| Formula | Space group | System | Method | Range of the isomer shifts of ⁵⁷Fe's sites [mm/s] | Quadrupole splitting of ⁵⁷Fe [mm/s] |
|---|---|---|---|---|---|
| FeNi3 | I4/mmm | element: Fe | r2SCAN | 0.00 | 0.18 |